First-principles data

Task: estimate the r2SCAN result for a HgSiN2(11-20) slab (P3m1) (7.8 Å thick film) (remark: doubtful: the cells may differ in a second way, such as a distortion that only some of them made, so their differences needn't come from the stated change).
Answer: IP 5.97 eV

Task: estimate the PBEsol result for the (11-20) surface of NaLiCl2 (R-3m) (9.4 Å film).
Answer: IP 6.36 eV

Q: What does PBE+D3(BJ) give for a sheet of Hf2ZrS6 (P-31m) (1 layer)?
A: The IP is 6.35 eV.

Task: estimate the revPBE result for an atomically thin sheet of WMoS2Te2 (remark: doubtful).
Answer: IP 5.63 eV